Calculated properties

When Lu3NbO7 (C2221) is calculated with HSE06 with spin-orbit coupling where it matters, over all directions, the CBM effective mass is 1.70 m_e.
We ran r2SCAN, without spin-orbit coupling, over all directions on MgAl2O4 spinel and found that its CBM effective mass is 0.40 m_e.